Calculations on a N–N defect pair (N_O–N_O) in monoclinic ZrO2 (charge -1, spin 1/2, on the O site with 4 Zr at a mean 2.21 Å and the O site with 4 Zr at a mean 2.21 Å, about Ci symmetry, nucleus: Zr with 6 O at 2.05 to 2.30 Å and 1 N at 2.18 Å, 2.18 Å from the atom with the most spin, mean of 2 alike) with HSE06 (remark: this charge is never the stable one; the isotropic part lacks core polarization) yield an axial hyperfine parameter b of ⁹¹Zr (defined by A∥ = a + 2b) of -2.67 MHz. Calculations on Ga on Hf's site next to Y on Hf's site in HfZrO4 (space group Pc) (polar orthorhombic phase, Hf and Zr in alternate (001) planes, charge -1, spin 1/2, about C1 symmetry, nucleus: Zr with 7 O at 2.02 to 2.27 Å, 2.27 Å from the atom with the most spin) with r2SCAN on HSE06 geometries (remark: a lower, rearranged state exists; the isotropic part lacks core polarization; in a test radical the isotropic part was over 25% off the all-electron value) yield an axial hyperfine parameter b of ⁹¹Zr (defined by A∥ = a + 2b) of 0.25 MHz.